Simulation summary

At the r²SCAN+rVV10 level, Au5Ge2As3 (space group P-1) shows a net magnetic moment μ of 0.00 Bohr magnetons per atom.
At the r²SCAN+U level, Ca2NiMoO6 (space group P-1) shows a net magnetic moment μ of 0.00 Bohr magnetons per atom.
At the r²SCAN level, Zr3Mo2Co2Si2 (space group Amm2) shows a net magnetic moment μ of 0.00 Bohr magnetons per atom.
According to r²SCAN+rVV10, Fe5AsN4 (space group P-3m1) has a net magnetic moment μ of 0.00 Bohr magnetons per atom.
At the r²SCAN level, ScNbN2 (space group R3m) shows a net magnetic moment μ of 0.00 Bohr magnetons per atom.
At the r²SCAN+rVV10 level, Ni2TeS2 (space group P-1) shows a net magnetic moment μ of 0.04 Bohr magnetons per atom.
According to r²SCAN+U, NiCr2ZrO6 (space group Pca21) (remark: the magnetic order is undecided) has a net magnetic moment μ of 0.40 Bohr magnetons per atom.
At the r²SCAN+rVV10 level, PtSnO4(CO2) (space group I4/m) shows a net magnetic moment μ of 0.00 Bohr magnetons per atom.
At the r²SCAN level, Cr4Si3 (space group C2/m) shows a net magnetic moment μ of 0.39 Bohr magnetons per atom.
According to r²SCAN, Cr2Si (space group Pnma) has a net magnetic moment μ of 0.00 Bohr magnetons per atom.
According to r²SCAN, Mn7Sn (space group Amm2) has a net magnetic moment μ of 0.53 Bohr magnetons per atom.
At the r²SCAN level, Sc2TaC2 (space group P-3m1) shows a net magnetic moment μ of 0.00 Bohr magnetons per atom.
At the r²SCAN+rVV10 level, BiSb2Se5 (space group Pnnm) shows a net magnetic moment μ of 0.00 Bohr magnetons per atom.
According to r²SCAN+U, CaNiScO4 (space group P212121) (remark: the magnetic order is undecided) has a net magnetic moment μ of 0.00 Bohr magnetons per atom.
At the r²SCAN level, WRuIr2 (space group Cmcm) shows a net magnetic moment μ of 0.00 Bohr magnetons per atom.
According to r²SCAN+rVV10, Cu2PSe4F (space group P-42m) has a net magnetic moment μ of 0.00 Bohr magnetons per atom.
At the r²SCAN level, Mn2Fe6H (space group Fm-3m) shows a net magnetic moment μ of 0.54 Bohr magnetons per atom.
According to r²SCAN+U+rVV10, TiCF7 (space group P2) has a net magnetic moment μ of 0.00 Bohr magnetons per atom.
According to r²SCAN+U+rVV10, Ni2O(OH)2 (space group R-3m) has a net magnetic moment μ of 0.00 Bohr magnetons per atom.
According to r²SCAN+D4, SeIBr (space group Pna21) has a net magnetic moment μ of 0.00 Bohr magnetons per atom.
At the r²SCAN level, VH (vanadium monohydride) (space group I-4m2) shows a net magnetic moment μ of 0.00 Bohr magnetons per atom.
At the r²SCAN+rVV10 level, Sn3Se5 (space group R-3m) shows a net magnetic moment μ of 0.00 Bohr magnetons per atom.
According to r²SCAN, Ba2WPN5 (space group R3m) has a net magnetic moment μ of 0.00 Bohr magnetons per atom.
According to r²SCAN, SmFe10Al2 (space group Immm) (remark: 4f moments left out) has a net magnetic moment μ of 1.87 Bohr magnetons per atom.